{"formula": "ZrSi2", "sg": "Cmcm", "case": "B at the Si position, 4c silicon site, first neighbor another silicon atom 2.60 Å away", "xc": "RPBE", "remark": "not checked against measurements", "ΔE_f relative to the most stable B site (Si-rich limit set by E_f = 0 for a native defect) [eV]": 1.36}